Task: estimate the r2SCAN meta-GGA result for Zr₃N₂ in R3̄c.
Answer: ΔHf -1.58 eV/atom

Task: estimate the r2SCAN meta-GGA result for Ba₂LaO₃ in Immm.
Answer: ΔHf -2.87 eV/atom

Task: estimate the r2SCAN meta-GGA result for TmCd₂ in P6/mmm.
Answer: ΔHf -0.35 eV/atom

Q: What does optB86b-vdW give for Sn₂O₃ in R3̄?
A: The ΔHf is -1.60 eV/atom.

Q: What does r2SCAN meta-GGA give for Hf₂ZnN in P6₃/mmc?
A: The ΔHf is -1.06 eV/atom.

Task: estimate the r2SCAN meta-GGA result for Ni₂PdSi in P4/mmm.
Answer: ΔHf -0.35 eV/atom

Q: What does r²SCAN+rVV10 give for Tb₅Te₇ in C2/m?
A: The ΔHf is -1.65 eV/atom.

Task: estimate the r²SCAN+U result for tetragonal spinel CuCr₂O₄.
Answer: ΔHf -1.92 eV/atom
Experiment gives CuCr2O4 (I41/amd) a formation enthalpy of -1293 kJ/mol, or -1.9151 eV/atom (298 K).